First-principles data

gas-phase reaction CH3C(CH3)NCCH → CH3CNCCH + CH3 | r2SCAN-D4//PBE0-D3(BJ) (remark: not checked against measurements) | reaction enthalpy at 298 K: 360.5 kJ mol⁻¹
zinc-blende Si0.5Ge0.5 (F-43m), H(i) defect, an ordered alloy, charge -1, atom: Si with 1 H at 1.61 Å and 4 Ge at 2.38 to 2.63 Å, 1.6 Å from the defect | r2SCAN | QTAIM atomic charge of Si in the ground state: 0.86 e | change in Si Bader charge relative to the perfect crystal: 0.51 e
MgO (Fm-3m), S on O's site, in its lowest form at each charge | DD-r2SCAN (remark: not checked against measurements) | V_rel (q = +1, EF = VBM): 15.9 Å^3 | relaxation volume in charge state +1 with the Fermi level at the conduction band minimum: 26.3 Å^3
Pca2₁ HfO2 with 3.12% Ba on cation sites, compensated by vacancies on 1.56% of O sites, (111) film, -2% biaxial strain, Hf31BaO63 SQS cell, homogeneous polarization switching with polar and spacer layers interchanged | LDA (remark: the same calculation in r2SCAN+rVV10 missed its lab check; real films switch at far lower fields) | intrinsic coercive field from the maximum slope of the switching path, forward: 13.5 MV/cm | Ec (intrinsic, max. path slope, backward): 7.8 MV/cm
Rh (Fm-3m), V_Rh at an edge dislocation with Burgers vector 1/2⟨110⟩, b = 1/2⟨110⟩, line direction ⟨112⟩, slip plane (111), defect spacing of 9.3 Å along the line | PBEsol (remark: the same calculation in r2SCAN missed its lab check in other metals) | Eb to the dislocation, positive if attractive: 0.82 eV
(111)-oriented bixbyite In2O3 with a clean surface, reaction InCl3(PEt3)* + PEt3(g) → InCl3(PEt3)2* at a top In atom (originally bonded to 5 O), periodic surface cell, 1.78 nm² in area | r2SCAN+rVV10 (remark: not checked against measurements; a state may be metastable) | ligand-uptake reaction energy: -0.98 eV
Ru(0001), with a quarter layer of O in hcp hollows (2×2), N atom (bonded to 2 N, and to 2 Ru of the surface) of intact adsorbed benzotriazole, coverage 0.99 per nm² | r2SCAN ΔSCF on r2SCAN+rVV10 geometries (remark: its lab check passed, but had no case like this) | N 1s binding energy (referenced to the Fermi level, calibrated to one measured line): 400.41 eV
the aqueous cleavage of the Si-N bond of SiH(OH)2-NHSiH3 (a cluster model of silicon nitride) by F⁻, 3 further explicit waters, etchant at 1 mol/L, associative path | DLPNO-CCSD(T)/CBS//B3LYP-D4 plus ωB97M-V/SMD solvation (remark: this method missed its lab check; ωB97M-V's Si-N barriers are far below those from measured etch rates) | largest free energy barrier at 25 °C measured from the reactants or any preceding minimum: 68.3 kJ mol⁻¹ | log10 of the pseudo-first-order Eyring rate constant per bond in s⁻¹ at 25 °C and 1 mol/L etchant: 0.8
gas-phase dissociative ionization e⁻ + Ti(OiPr)4 → Ti(OiPr)3 + OiPr⁺ (rearranged) + 2 e⁻ | r2SCAN-D4//ωB97X-D3(BJ) (remark: not checked against measurements) | thermochemical reaction threshold ΔE(0 K): 9.88 eV
GaN, B(Ga)-N(i) associate, charge +2, spin 1/2, about Cs symmetry, nucleus: Ga with 4 N at 1.91 to 1.94 Å, 4.05 Å from the atom with the most spin | PBEsol on HSE06 geometries | ⁶⁹Ga quadrupolar coupling constant CQ: 12.7 MHz | spin density integrated over the atom's Voronoi cell: 0.004 electrons
amorphous oxide with a metal composition of In:Ga:Zn = 2:2:1, 10 non-hydroxyl O atoms (those within 4 Å of the defect) at interstitial H (charge -1; as a hydroxyl; nearest metals In at 2.6 Å, Ga at 2.7 Å, In at 2.8 Å, In at 2.9 Å and In at 2.9 Å) | r2SCAN (remark: not checked against measurements; a learned potential made the glass; the structure isn't a minimum in HSE06; metals trap two of the electrons, and in HSE06 such forms are almost never as stable as charge +1; includes a lasting rearrangement of the glass; without the cell's charged background, about 0.2 eV higher per unit of positive charge) | initial-state ⟨EB(defect) − EB(no defect)⟩ for the O 1s level of the same atoms: -0.09 eV
normal O site near the interface of an amorphous Al2O3 film on amorphous InGa3Zn2O8, 1.2 Å into the amorphous Al2O3 from interface 2, total charge +1, reaction: O-H → H on another O, sought towards the channel's middle | HSE06 (remark: one path at one site in one model; the products have a lower arrangement; not checked against measurements) | backward barrier: 1.27 eV | ΔE = E_final − E_initial: -0.36 eV
the gas-phase ion-pair formation e⁻ + BMe(OEt) → B(OEt)⁺ + CH3⁻ + e⁻ | ωB97M-V//ωB97X-D3(BJ) (remark: not checked against measurements) | thermochemical reaction threshold ΔE(0 K): 11.06 eV
YPd (Cmcm) | PBEsol (remark: not checked against measurements) | SF, summed over both spins: 25.0 Å⁻² | vF (Fermi-surface average): 5.54 ×10⁵ m/s | N(EF): 0.643 states/(eV atom)
amorphous oxide with a metal composition of In:Ga:Zn = 2:1:1, O atom (bonded to 3 In and 1 Zn; 3.14 Å from the defect) at interstitial H (charge +1; as a hydroxyl; nearest metals Zn at 2.4 Å, In at 2.6 Å, Zn at 2.6 Å, Ga at 2.7 Å and In at 2.8 Å) | HSE06 on r2SCAN geometries (remark: such values missed their lab check; a learned potential made the glass; includes a lasting rearrangement of the glass) | ¹⁷O NMR quadrupolar coupling parameter C_Q: -2.39 MHz
α-cristobalite SiO2(101) with 4.9 F per nm², etch step (*O)SiF3 + CF4(g) → *OCF3 + SiF4(g) (CF4 breaking the last Si-O back bond; once the site has reacted with 2 HF), 1.63 nm² cell | r2SCAN+rVV10 | highest occupied eigenvalue of the reacted slab, referenced to the vacuum level, with no gas-phase products present: -9.15 eV | lowest unoccupied eigenvalue of the reacted slab, referenced to the vacuum level, with no gas-phase products present: -2.24 eV | dipole moment change Δμz per cell (z pointing out of the surface, after minus before the step, any volatile product removed): -0.03 e Å